We ran MS-B86bl on a neutral Au vacancy in NiAu2Sb6 (P-31m) (27-atom cell, from the pure elements) (remark: doubtful: it includes the strain energy of another functional's geometry) and found that its defect formation energy is 1.1 eV.
When Sn substituting for Al (site 2 of 5) in La2AgAl7 (P-4m2) (1 in 28) is calculated with MGGAC, the density of states within about 0.4 eV of the Fermi level is 0.333 states/eV per atom.
When a (100) slab of tetragonal BaZn2InSn (P4/nmm, No. 129) (9.3 Å slab) is calculated with DFT (r2SCAN), the surface energy is 0.7 J/m².
We ran hybrid DFT (HSE06) on a (001) film of HfNb6Mo2 (about 9 Å thick (on the ordered crystal's own axes), with V for the outermost Nb) and found that its work function is 3.7 eV.
When neutral Se on the S site (SeS) in tetragonal Zn4SSe2Te (I-4, No. 82) (pure-element reservoirs, 32-atom supercell) is calculated with DFT (r2SCAN), the defect formation energy is 0.2 eV.
We ran r2SCAN+D3(BJ) on monoclinic SnPtS4 (P2/m, No. 10) and found that its hole mass (harmonic mean over directions) is 0.863 m_e and its energy of mixing from SnS2 and PtS2 in the P-3m1 structure is -15.05 meV/atom.
When a (110) slab of tetragonal Fe5CoNi4 (P4/mmm, No. 123) (5.2 Å slab) is calculated with DFT (r2SCAN), the work function is 4.6 eV.
When Co5Ag3 (P3m1) is calculated with DFT (LDA), the density of states within about 0.4 eV of the Fermi level is 1.000 states/eV per atom, the spin polarisation near the Fermi level is -63.40 % and the largest spin moment on one atom is 1.704 μB.
We ran rev-vdW-DF2 on a (010) slab of monoclinic GaAl4P2Sb3 (Cm, No. 8) (8.3 Å slab) and found that its ionization potential is 5.2 eV.
When a sheet of MnPdO4 (C2/m) (1 layer) is calculated with hybrid DFT (HSE06) (remark: not the ground state), the ionization potential is 9.3 eV.
When a neutral missing Sb atom (VSb) in tetragonal Al5P4Sb (I-4, No. 82) (40-atom host supercell) is calculated with hybrid DFT (HSE06), the mean outward shift of the defect site's first shell of neighbours is -0.304 Å and the largest shift of a host atom is 0.359 Å.
We ran DFT (r2SCAN) on N incorporated on the S sublattice (NS) in rhombohedral KGdS2 (R-3m, No. 166) (7.14% N substitution) and found that its net spin moment of the cell is 48 μB and its largest spin moment on one atom is 7.002 μB.
We ran SCAN+rVV10 on orthorhombic V2Fe3Pt3 (C222, No. 21) (remark: doubtful) and found that its density of states within about 0.4 eV of the Fermi level is 0.617 states/eV per atom, its spin polarisation near the Fermi level is -43.79 % and its largest spin moment on one atom is 2.927 μB.
When monoclinic CrRhPt4 (Cm, No. 8) is calculated with DFT (PBEsol), the density is 18.14 g/cm³, the mean distance to the nearest neighbour is 2.635 Å, the lattice constant a is 10.27 Å, the lattice constant b is 2.713 Å, the lattice constant c is 6.384 Å and the β of the conventional cell is 105.8 °.
We ran DFT (r2SCAN) on the (11-20) surface of Y2Ga2Se (R-3m) (4.1 Å film) and found that its surface energy is 1.2 J/m².
We ran DFT (r2SCAN) on triclinic trizinc diantimonide (P-1, No. 2) and found that its lattice constant a is 4.433 Å, its lattice constant b is 7.622 Å and its lattice constant c is 8.550 Å.
When a (001) slab of orthorhombic BaAsF (Cmcm, No. 63) (10.8 Å slab) is calculated with DFT (LDA), the computed band gap is 0.0 eV.
We ran DFT (r2SCAN) on a neutral missing Si atom (VSi) in tetragonal Y2TiNbSi2 (P-4m2, No. 115) (pure-element reservoirs, 24-atom supercell) and found that its defect formation energy is 3.5 eV.
We ran optB88-vdW on an atomically thin sheet of monoclinic Hf2S3Se (Pm, No. 6) (2 layers thick) (remark: doubtful) and found that its mean electron mass is 0.43 electron masses.
When a (110) slab of tetragonal Mg3La4Y (P4/mmm, No. 123) (13.6 Å slab) is calculated with vdW-DF-cx (remark: doubtful: it includes the strain energy of another functional's geometry), the surface energy is 1.1 J/m².
We ran N12 on a neutral missing S atom (VS) (site 3 of 3) in monoclinic BaSbGaS4 (P21/m, No. 11) (pure-element reservoirs, 28-atom supercell) (remark: doubtful: it includes the strain energy of another functional's geometry) and found that its defect formation energy is 1.5 eV.
We ran r2SCAN+rVV10 on Ca substituting for In in InSiTe3 (P-31m) (1 in 6) and found that its lattice constant a is 7.085 Å, its lattice constant c is 7.237 Å, its mean distance from the doped site to its 6 nearest neighbours is 3.146 Å and its change in volume per atom is 0.770 %.
We ran vdW-DF-cx on a (110) slab of cubic HfIrCoAl (F-43m, No. 216) (6.5 Å slab) and found that its net moment is 0.0 μB per atom.
We ran PET-OMat-S (machine-learned potential) on cubic Mn3CoSi (P213, No. 198) and found that its volume is 12 Å³ per atom.